According to r2SCAN+rVV10, BaPdAl (P4/nmm) has a net magnetization of 0.00 μB per atom.
According to VASP (PBEsol), WSe₂:As (N_As = 10^17.5 cm⁻³, T_growth = 1025 °C, anion share = 0.5) has a log₁₀ of the valence-band hole concentration in cm⁻³ of 17.37, an acceptor level above the valence band maximum of 0.0789 eV and a dopant chemical potential relative to saturation of -0.556 eV.
According to r²SCAN, CuPN2 (I-42d) has a density of 5.32 g cm⁻³, an energy relative to competing phases of 16 meV atom⁻¹ and an E_coh per atom of 4.48 eV/atom.
According to DD-r2SCANH with spin-orbit coupling, Cs₂PdF₆ (Fm3̄m) has a calculated energy band gap of 7.87 eV.
At the r²SCAN level, LaTi3SnSb3 (P3m1) (remark: the magnetic order is undecided) shows a max. atomic moment of 0.28 Bohr magnetons, a μ0M of 0.02 T, a magnitude of the spin polarization at the Fermi level of 12 % and a magnetic energy difference ΔE = E_other − EFM (lowest-energy other order) of 1 meV per magnetic atom.
At the r²SCAN level, the Th₂N₂Te (103) surface (I4/mmm) shows a surface energy σ of 0.88 J/m^2.
At the r²SCAN level, the Heusler Fe₂TiSi (111) surface (NSP calculation) (remark: may be polar) shows a surface energy σ of 3.51 J/m^2.
At the r²SCAN level, BaRuGe (Cmcm) shows a net magnetization of 0.00 μB per atom.
According to r²SCAN, half-Heusler TbNiBi has a density of 10.57 g cm⁻³ and an energy relative to competing phases of -16 meV atom⁻¹.
According to r²SCAN, fluorite-type strontium fluoride has a density of 4.30 g cm⁻³ and an E_coh per atom of 5.42 eV/atom. When SrF2 (Fm-3m) is measured, the density is 4.24 g/cm³ (293 K) and the cohesive energy is 368.3 kcal/mol.
At the r2SCAN+rVV10 level, the LiPdIn₂ (110) surface (Fm3̄m) shows a surface energy σ of 0.88 J/m^2.
According to r2SCAN+rVV10, Er₂TeS₂ (Immm) (remark: 4f levels left out) has a calculated energy band gap of 2.07 eV.